Simulation summary

We ran r2SCAN meta-GGA on Ag2TeF6 [#162] (remark: doubtful: it relaxed to a cell whose proportions differ from the given one's by over 8%) and found that its cell volume per atom is 16 A^3/atom.
When Zr2Te3SeCl4 [#8] (shear strain of +3% between the [100] and [010] directions) is calculated with HSE06 hybrid DFT, the average nearest-neighbor distance is 2.566 Å, the minimum first-shell distance around Se is 2.501 Å and the maximum first-shell bond length around selenium is 3.125 Å.